According to derived from AMSET without the carriers' screening of phonons (r2SCAN's bands fitted to HSE06's, with spin-orbit coupling), and from the phonons' Boltzmann equation (r2SCAN+rVV10), TlIn3S3 (#58) (temperature: 300) has a maximum figure of merit zT under electron doping at room temperature based on the computed lattice thermal conductivity of 0.10.

According to DFT-r2SCAN, ZnInON (#29) has a volume per atom of 13.7 Å³ per atom.